Computed values

Ni diffusion along the Σ5(310)[001] STGB in fcc Ag by r²SCAN (remark: this method missed its lab check) => segregation energy from its most stable site in bulk Ag (negative if bound) -0.31 eV